DFT results

At the LDA level, a (100) slab of InAl2NP2 (space group Imm2) (3.8 Å thick layer) shows a calculated smallest direct gap of 2.527 eV.
According to HSE06, YInGaN3 (space group P21) has a calculated smallest direct gap of 2.808 eV.
According to GW (G0W0@r²SCAN), a (100) slab of Sc5Ga2N7 (space group C2/m) (9.8 Å thick layer) has a calculated smallest direct gap of 2.240 eV.
At the r2SCAN level, the (110) surface of Ag2ClBr (space group I-42d) (8.5 Å film) shows a calculated smallest direct gap of 2.032 eV.
According to HISS, an atomically thin sheet of MoNCl3 (space group P-1) (2L) has a calculated smallest direct gap of 3.273 eV.
At the HSE06+D3(BJ) level, an atomically thin sheet of HfSeTe (space group Pm) (layer count 1) (remark: doubtful) shows a calculated smallest direct gap of 0.341 eV.
At the GAM level, a (010) slab of RbCaBrI2 (space group P21/m) (9.2 Å thick layer) shows a calculated smallest direct gap of 3.354 eV.
Experimentally, MgTiO3 (R-3) has a band gap of 3.7 eV (298 K). At the PBEsol level, geikielite (MgTiO3) (space group R-3) shows a calculated smallest direct gap of 3.653 eV.
According to HSE06, a (11-20) slab of Hg4ZnSe2Te3 (space group R3m) (4.4 Å thick layer) has a calculated smallest direct gap of 2.098 eV.
At the PBEsol level, a (100) slab of ordered AlP0.5As0.5 (space group Pca21) (13.6 Å thick layer) shows a calculated smallest direct gap of 1.334 eV.
At the HSE06 level, the (110) surface of HfNiGe (space group F-43m) (12.3 Å film) shows a calculated smallest direct gap of 0.639 eV.
According to HSE06+D3, GaAlSe3 (space group Cmc21) has a calculated smallest direct gap of 2.862 eV.